| crystal | space group | theory | remark | result |
|---|---|---|---|---|
| NiO2 | R-3m | r2SCAN+U | - | net spin moment 0.00 μB/atom |
| LiSbSe₂ | P3̄m1 | HSE06 | - | calculated band gap 1.05 eV |
| KNi4F12 | R3 | r2SCAN+U | - | density ρ 3.37 g cm⁻³; energy above the convex hull of competing phases 6 meV/atom |
| barium copper fluoride Ba₂CuF₆ | Cmce | r²SCAN | - | density ρ 5.51 g cm⁻³; energy above the convex hull of competing phases -15 meV/atom; E_coh 4.91 eV/atom |
| tantalum tungsten nickel boride TaWNi₂B₂ | P2₁/m | r²SCAN | - | B0 312 GPa |
| RbAuBr3Cl | P21 | r2SCAN+rVV10 | - | net spin moment 0.00 μB/atom |
| lanthanum zinc arsenide LaZnAs | P6₃/mmc | PBE | - | density ρ 6.77 g cm⁻³; energy above the convex hull of competing phases 215 meV/atom; E_coh 3.60 eV/atom; DOS at EF 0.28 per eV per atom |
| intermetallic NbNi₂Zn | Fm3̄m | r²SCAN | - | density ρ 8.86 g cm⁻³; energy above the convex hull of competing phases 32 meV/atom; E_coh 4.53 eV/atom; DOS at EF 0.96 per eV per atom |
| Y₈Ge₃I₈ | R3̄m | r2SCAN+rVV10 | the magnetic order is undecided | net spin moment 0.05 μB/atom |
| cesium sodium chromium oxide CsNaCrO₄ | P3 | r²SCAN | - | net spin moment 0.00 μB/atom |
| PbGeO₄ | I4₁/a | r²SCAN | - | elastic shear modulus 49 GPa; tensile modulus 132 GPa |
| lithium magnesium tin sulfide Li₄MgSn₂S₇ | Cc | r²SCAN | - | volume per atom 22.3 Å3/atom |
| ThFe₂SiC | Cmcm | r²SCAN | - | calculated band gap 0.00 eV |
| copper manganese titanium oxide CuMn₄Ti₃O₁₂ | P1 | r²SCAN | the magnetic order is undecided | net spin moment 0.00 μB/atom |
| delafossite AgTaN₂ | - | r²SCAN | - | volume per atom 13.4 Å3/atom |
| Zr₄Se₉S₃ | Pm | r2SCAN+rVV10 | - | ΔHf -1.30 eV/atom |